LaCuAcO₄ (space group I4mm), double counting: following, kelvin: 600 by PBEsol+DMFT at 600 K => magnetic ions' share of the states at the poorer edge of that gap 61 %
NaLu2HF6 (space group I-4) by hybrid DFT (HSE06) => volume 12.2 Å³ per atom